DFT results

Within DFT (r2SCAN), GdIr4B4 (space group P42/n) is found to have an atomic volume of 13 Å³ per atom. FeO (iron(II) oxide) (space group I-4m2, tetragonal) was studied in r²SCAN+U, where its net magnetic moment μ equals 0.0 μ_B/atom. Hf3TiO4 (space group P-6m2, hexagonal) was studied in DFT (r2SCAN), where its calculated minimum direct energy gap equals 0.44 eV. Ba2CuScS4 (space group Fddd, orthorhombic) was studied in DFT (PBE), where its calculated density equals 4.02 g/cm³, its formation energy with respect to competing phases equals 166 meV atom⁻¹ and its atomisation energy per atom equals 4.56 eV/atom. Within r²SCAN+rVV10, MnFeO3(OH) (space group P2, monoclinic) is found to have a calculated band gap of 0.8 eV. Within DFT (r2SCAN), half-Heusler LiMgAs is found to have a ΔEf of -0.9 eV/atom. Within hybrid DFT (HSE06), Rb2SmScTe4 (space group R-3m) (remark: 4f levels left out) is found to have a calculated minimum direct energy gap of 2.27 eV. Cs2NaFe3O6 (space group P2_1, monoclinic) was studied in DFT (r2SCAN), where its calculated density equals 4.54 g/cm³ and its atomisation energy per atom equals 4.55 eV/atom. PaIrSn (space group F-43m, cubic) was studied in hybrid DFT (HSE06), where its calculated band gap equals 0.9 eV. AgIn3As2Te2 (space group Pmc2_1, orthorhombic) was studied in r²SCAN+rVV10, where its atomic volume equals 31 Å³ per atom. Within DFT (r2SCAN), MgScS2 (space group R-3m) is found to have a net magnetic moment μ of 0.0 μ_B/atom. Within DFT (r2SCAN), LiMnF4 (space group I4_1md, tetragonal) is found to have a largest local moment of 3.25 μB, a Js of 0.70 T and an energy of the lowest non-ferromagnetic order relative to the ferromagnetic state of 4.1 meV per magnetic atom. Within r²SCAN+U, Li2NiTcO4 (space group P2/m, monoclinic) is found to have a net magnetic moment μ of 0.0 μ_B/atom. Within r²SCAN+rVV10, Pt2AgAu (space group R-3m, rhombohedral) is found to have a formation energy with respect to competing phases of 20 meV atom⁻¹ and a DOS at the Fermi level of 0.41 per eV per atom. Within DFT (r2SCAN), Au(BF4)F (space group P4/n, tetragonal) is found to have a ΔEf of -2.1 eV/atom. ThHfN3 (space group Cmce, orthorhombic) was studied in hybrid DFT (HSE06), where its calculated band gap equals 0.7 eV.